Calculated properties

compound  space group  theory  elastic constant C44 [GPa]  Poisson's ratio (Hill average)  Vickers hardness (empirical estimate) [GPa]  longitudinal speed of sound in a polycrystal [km/s]  transverse speed of sound in a polycrystal [km/s]  elastic Debye temperature [K]
indium gallium arsenide (In3GaAs4)  P3m1  MACE-MPA-0 (machine-learned potential)  21.30  0.305  3.559  4.012  2.124  231.8